compound & system & functional & remark & result \\
\hline
SiCl4* → SiCl3* + Cl* step on Si-terminated t-WSi2(112) at a CO precoverage of 9.6 nm⁻² & supercell area of 1.24 nm² & r²SCAN+rVV10//rev-vdW-DF2 & the same calculation in rev-vdW-DF2 missed its lab check on clean surfaces' barriers; the surface itself rearranges; the layer rearranges into a lower form than its reference; the layer has a lower arrangement that the search missed; the barrier may be too high, as the path starts above the reactants' lowest state; counts from the reactant's rearranged layer; the top may be too high, as its layer is in a higher form than the reactant's; the search may have missed a lower arrangement of the layer; may include a further rebuilding of the surface; the layer is metastable; the barrier may be too low, as DFT didn't follow the whole path & Ea from the adsorbed reactant 2.00 eV \\
the reaction Co(Me-amd)* → Co* + Me-amd* on Co/Si-terminated CoSi2(110) & Me-amd: N,N'-dimethylacetamidinate & optB88-vdW//rev-vdW-DF2 & the same calculation in rev-vdW-DF2 missed its lab check & Ea from the adsorbed reactant 0.49 eV \\
reaction AlF2I* → AlFI* + F* on Al-terminated D023-ZrAl3(110) & - & RPBE//rev-vdW-DF2 & - & Ea from the adsorbed reactant 0.45 eV; apparent activation barrier, referenced to the gas-phase reactant -1.26 eV \\
reaction Ir(EtCp)(chd)* → Ir(cyclo[C(CHCH3)CHCHCHCH])(chd)* + H* on Ir(211) precovered with 7.7 CO per nm² & 1.82 nm² cell, chd: 1,3-cyclohexadiene & rev-vdW-DF2 & this method missed its lab check on clean surfaces' barriers; an adsorbate's ring lies on the surface, and has nearly left its metal; the barrier may be far too high, as the path may not begin at the reactant's lowest pose & Ea from the adsorbed reactant 1.43 eV \\
reaction Ru(Cp)* → Ru* + (Cp)* on Al-terminated RuAl(100) precovered with 7.4 Al per nm² & supercell area of 1.07 nm² & r²SCAN+rVV10//rev-vdW-DF2 & the same calculation in rev-vdW-DF2 missed its lab check on clean surfaces' barriers; DFT didn't follow the whole path & Ea from the adsorbed reactant 2.42 eV; reverse activation barrier from the separately adsorbed products 0.43 eV \\
reaction Mo((CH3)3CN)2(N(CH3)2)2* → Mo((CH3)3CN)2(CH3NCH2)(N(CH3)2)* + H* on Mo(321) precovered with 1.8 (CH3)3CN per nm² & supercell area of 1.67 nm² & RPBE//rev-vdW-DF2 & it may split as it lands; the reactant is unbound in this method, so this means little & Ea from the adsorbed reactant 2.06 eV \\
reaction Al(iPr-amd)Cl* → AlCl* + iPr-amd* on Al-terminated Ni2Al3(10-11) & iPr-amd: N,N'-diisopropylacetamidinate & optB88-vdW//rev-vdW-DF2 & the same calculation in rev-vdW-DF2 missed its lab check & Ea from the adsorbed reactant 1.19 eV \\
HCHO* → HCO* + H* on Rh(100) & - & RPBE//rev-vdW-DF2 & - & Ea from the adsorbed reactant 0.11 eV; apparent activation barrier, referenced to the gas-phase reactant -0.53 eV \\
reaction (Cp)* → cyclo[CCHCHCHCH]* + H* on Si/Ti-terminated C54-TiSi2(131) (axes a < b < c) & - & RPBE//rev-vdW-DF2 & - & Ea from the adsorbed reactant 1.64 eV \\
reaction Ru(EtCp)(dmpd)* → Ru(cyclo[C(CH2CH3)CCHCHCH])(dmpd)* + H* on Ru(10-15) precovered with 5.9 NH per nm² & 1.69 nm² cell, dmpd: 2,4-dimethylpentadienyl & RPBE//rev-vdW-DF2 & the layer rearranges into a higher form than its reference, and a lower one may exist; the search may have missed a lower arrangement of the layer; the reactant is unbound in this method, so this means little & Ea from the adsorbed reactant 1.80 eV \\
reaction SiF2I2* → SiF2I* + I* on Si-terminated ZrSi2(021) (axes c < a < b) & - & optB88-vdW//rev-vdW-DF2 & the same calculation in rev-vdW-DF2 missed its lab check; the saddle has no imaginary mode on a rigid slab; the saddle is mainly another motion than the bond's breaking & Ea from the adsorbed reactant 0.04 eV; apparent activation barrier, referenced to the gas-phase reactant -0.64 eV \\
CH2CH(CH2)NH2* → CH2CH(CH2)NH* + H* on the Al-terminated NiAl(100) surface & - & r²SCAN+rVV10//rev-vdW-DF2 & the same calculation in rev-vdW-DF2 missed its lab check & Ea from the adsorbed reactant 1.42 eV \\
reaction [CH3][N]1[SiH]2[N]([CH3])[C]12[CH3]* → cyclo[C(CH3)N(CH3)SiHN(CH3)]* on Ni(111) & - & optB88-vdW//rev-vdW-DF2 & the same calculation in rev-vdW-DF2 missed its lab check; it probably has a faster way to split; further bonds break past the saddle; the top lies below the separated reactants or products & Ea from the adsorbed reactant 0.47 eV; apparent activation barrier, referenced to the gas-phase reactant -3.08 eV \\
reaction C6H6* → cyclo[CCHCHCHCHCH]* + H* on Si-terminated Mo5Si3(110) & - & rev-vdW-DF2 & this method missed its lab check & Ea from the adsorbed reactant 0.69 eV; apparent activation barrier, referenced to the gas-phase reactant 0.15 eV \\
the reaction Sc(cyclo[CCHCHCHCH])* → Sc* + cyclo[CCHCHCHCH]* on Sc/Si-terminated ScSi(010) (axes c < a < b) & - & rev-vdW-DF2 & this method missed its lab check; the saddle has no imaginary mode on a rigid slab; DFT didn't follow the whole path & Ea from the adsorbed reactant 1.74 eV \\
reaction SiN(CH3)2* → N(CH3)2* + Si* on Ru/Si-terminated CsCl-type RuSi(110) precovered with 6.2 C per nm² & supercell area of 0.97 nm² & rev-vdW-DF2 & this method missed its lab check on clean surfaces' barriers; the surface itself rearranges; the layer rearranges into a higher form than its reference, and a lower one may exist; an adsorbed state may be short-lived; the saddle has no imaginary mode on a rigid slab; may include a further rebuilding of the surface; the barrier may be too low, as DFT didn't follow the whole path; the saddle is mainly another motion than the bond's breaking & Ea from the adsorbed reactant 0.79 eV \\